Simulation summary

Calculations on CdCo2O4 (No. 227) (element: Co) with r²SCAN+U (U by linear response) yield a r2SCAN+U band gap (own U, no V) of 3.31 eV.